LiI (#225) was studied in RPBE, where its ω$_{TO}$(Γ) equals 79.3 1/cm. When LiI (Fm-3m) is measured, the zone-centre TO phonon is 144 cm⁻¹ (NaCl structure).